Formula, Space group, Case, Method, Remark, Result
tetragonal Bi2Pd9Pt, "P4/mmm, No. 123", -, GGA-PBEsol, -, density of states N(E) averaged over approximately EF ± 0.4 eV 0.992 states/eV per atom
tetragonal TaZr4C4, "I4/m, No. 87", "(100)-oriented surface, slab thickness = 14.5 Å", r²SCAN+SOC, -, density of states N(E) averaged over approximately EF ± 0.2 eV 0.448 states/eV per atom
rhombohedral Al5Mn2, "R-3m, No. 166", -, GGA-PBEsol, -, a-axis length 4.175 Å; lattice constant c 18.57 Å
CaLa4Zn5, P4/mmm, -, MACE-MPA-0 (machine-learned potential), -, formation energy from the elements -0.31 eV atom⁻¹
Hf3Zr2C2N3, Cm, "neutral Zr vacancy (next to 3 C and 3 N), 30-atom cell, from the pure elements", PET-OMAD-S (machine-learned potential), -, E_form 5.62 eV
orthorhombic AlCuAu, "Ama2, No. 40", "Pd_Au center, sublattice concentration 1/12", r²SCAN, -, density of states N(E) averaged over approximately EF ± 0.4 eV 0.255 states/eV per atom
rhombohedral MoTiC, "R3m, No. 160", "neutral v_C center (site 2 of 2), 24-atom supercell", LDA, -, density of states N(E) averaged over approximately EF ± 0.4 eV 0.768 states/eV per atom
Au4Ag3Bi, Pmma, -, HSE12s, doubtful, density of states N(E) averaged over approximately EF ± 0.4 eV 0.235 states/eV per atom
Ca2Au2Cu, Immm, "(100) surface, 6.3 Å film", r²SCAN, -, mean nearest-neighbour distance 2.759 Å; distance between the top and bottom atomic planes of the slab 4.113 Å; minimum nearest-neighbour distance 2.576 Å
rhombohedral BiSnIn2Au2, "R3m, No. 160", "neutral Sn_Bi center, 24-atom supercell, elemental reference states", r²SCAN, -, E_form -0.19 eV
trigonal ordered PtS1.6Se0.4, "P-3m1, No. 164", "Sb_Se center, sublattice concentration 1/6", optB86b-vdW, -, computed HOMO-LUMO energy gap ΔEHL 0.000 eV
CaLaAuGe, F-43m, "neutral B interstitial, 32-atom cell", vdW-DF-cx, -, density of states N(E) averaged over approximately EF ± 0.4 eV 0.411 states/eV per atom
tetragonal TiHfSr2O6, "I4/m, No. 87", -, SevenNet-0 (machine-learned potential), -, V/N 13.1 A^3/atom
orthorhombic TaYO4, "Pmn21, No. 31", "(100)-oriented surface, slab thickness = 7.1 Å", r²SCAN, -, surface energy σ 0.95 J m-2
monoclinic AlGa4In, "C2/m, No. 12", "(100)-oriented surface, slab thickness = 10.2 Å", GGA-PBEsol, -, workfunction 4.16 eV
MgZrCo, Cmcm, -, GGA-PBEsol, -, a-axis length 3.163 Å; length of lattice vector b 17.25 Å; lattice constant c 3.965 Å